First-principles data

## GaSb (P42/mnm), (001) surface, 8.7 Å film
DFT-r2SCAN results
specific surface energy: 0.46 J m-2

## cubic AlCoLiTa(110) surface (F-43m), 8.3-Å-thick slab
HISS results
calculated band gap Eg: 0.00 eV

## hexagonal AlB6Hf2(10-10) surface (P6/mmm), 9.2-Å-thick slab
r²SCAN+SOC results
remark: doubtful: it includes the strain energy of another functional's geometry
specific surface energy: 3.36 J m-2

## rhombohedral Al3As2InP2(11-20) surface (R3m), 6.0-Å-thick slab
DFT-r2SCAN results
specific surface energy: 0.89 J m-2

## tetragonal NiPPt5 (P4/mmm)
PBEsol+DMFT results
remark: not the ground state
max. long-lived d moment (PM state): 0.570 μ_B
largest instantaneous d-shell magnetic moment: 1.070 μ_B

## Sc3BC3 (P4/mmm), (110) surface, 7.0 Å film
DFT (LDA) results
remark: doubtful: it includes the strain energy of another functional's geometry
specific surface energy: 1.51 J m-2

## orthorhombic Ge2Pt5Si3Ti5 (Imm2), point defect Ge(Si)^0 (site 2 of 2), 30 atoms per supercell, pure elements as reference
r²SCAN+rVV10+SOC results
remark: doubtful: it includes the strain energy of another functional's geometry
energy of formation: 0.22 eV

## rhombohedral C2SiW (R3m), point defect Ge(C) (site 3 of 8), 12.5% Ge doping
DFT-HSE06 results
DOS within ~0.4 eV of EF: 0.330 states/eV per atom

## FeNiPt, (100)-oriented film, ~8 Å thick, indexed on the ordered crystal's axes, outermost Fe replaced by Pd
DFT-HSE06 results
DOS within ~0.2 eV of EF: 0.307 states/eV per atom
spin polarization near the Fermi level: -27.85 %
largest local spin magnetic moment μ_spin: 3.528 μ_B

## monoclinic Au5Ge3Sr4 (Cm)
DFT-r2SCAN results
DOS within ~0.4 eV of EF: 0.295 states/eV per atom

## Nb2W2Ge3Si5 (Pmm2), neutral Nb vacancy (next to 2 Ge and 8 Si), 24-atom cell, from the pure elements
PET-OMat-S (machine-learned potential) results
energy of formation: 3.84 eV

## orthorhombic InNi2Te (Pbcm), point defect Va(Te)^0, 32 atoms per supercell, pure elements as reference
r²SCAN+rVV10 results
remark: doubtful: it includes the strain energy of another functional's geometry
energy of formation: 2.71 eV